Calculated properties

r2SCAN meta-GGA run on Au4Sr3P2 [C2/m, No. 12] finished: real permittivity ε′ at 633 nm = 13, imaginary part of the dielectric constant at a wavelength of 633 nm = 14